r2SCAN gives Sr4InBi (space group Pmmn) a λ$_{dip}$ (reflectance) of 520 nm and a reflectance at the dip of 39 %.
r²SCAN+U gives CrLiGe$_{2}$O$_{6}$ pyroxene a m$_{e}$* (11° from a*) of 2.0 mₑ, a m$_{e}$* along b of 2.9 mₑ and an electron effective mass at 11° from the c axis of 5.2 mₑ.
r2SCAN gives Al$_{4}$La$_{3}$Ge$_{4}$ (space group C2/m) a lanthanum 5d density of states at the Fermi energy per eV per lanthanum atom of 0.44, a lanthanum 4f density of states at the Fermi energy per eV per lanthanum atom of 0.081, an aluminum 3p density of states at the Fermi energy per eV per aluminum atom of 0.17, a germanium 4s density of states at the Fermi energy per eV per germanium atom of 0.036 and a germanium 4p density of states at the Fermi energy per eV per germanium atom of 0.16.
r2SCAN gives the 193Ir nuclear gamma resonance (NGR) spectrum of IrRhLa$_{2}$ (space group Amm2) a δ$_{IS}$ (Ir, rel. to Ir metal) of 2.31 mm/s.
r²SCAN+U predicts that BaFe(PO4)F2 (space group P21/c) has a logarithmic volume derivative of the magnetic moment of 0.03 and a hydrostatic bulk modulus of 83.4 GPa.
r2SCAN gives NbRh4Pt4 (space group I4/mmm) a plasma frequency of 5.40 eV, an rms Fermi velocity ⟨v_F²⟩^(1/2) of 4.63 ×10⁵ m/s, a ρλ of 8.34 ×10⁻¹⁶ Ω m², a lowest Drude plasma frequency of 5.37 eV, a Drude plasma energy (maximum over directions) of 5.46 eV and a product of resistivity and electron mean free path along the most favourable axis of 8.11 ×10⁻¹⁶ Ω m².
r2SCAN predicts that ThPb (space group I41/amd) has an avg. Bader charge (Th) of 1.16 e and an avg. Bader charge (Pb) of -1.16 e.
r²SCAN shifted to the HSE06 gap predicts that SrCaAg2P2 (space group P-3m1) has a static refractive index n(0) of 3.29, a high-frequency relative permittivity of 10.8, a real refractive index (589 nm) of 3.89, a static electronic birefringence of 0.478, a Δn(589 nm) of 0.378 and an optical absorption edge at 1 μm⁻¹ (direct transitions only) of 0.94 eV.